crystal  system  theory  spin-up minus spin-down electron count in the atom's Voronoi cell [electrons]
c-Si  N_i-Ge_Si complex, charge 0, spin 1/2, about Cs symmetry, nucleus: Si with 1 N at 1.77 Å and 4 Si at 2.33 to 2.66 Å, 2.66 Å from the atom with the most spin  PBEsol on HSE06 geometries  0.026